First-principles data

M-phase (P21/c) Hf₀.₅Zr₀.₅O₂ (1̄11) film with 6 layers of metal ions and vacuum on both sides, interleaved Hf and Zr atomic planes, adsorbate-free by r2SCAN+rVV10 (remark: not checked against measurements) -> diagonal component of the surface stress tensor along the 6.73 Å cell edge (tension positive) 3.75 N/m, surface stress ⊥ 6.73 Å cell edge (+ tensile, − compressive) 2.24 N/m, absolute shear surface stress along the 6.73 Å lattice vector 0.12 N/m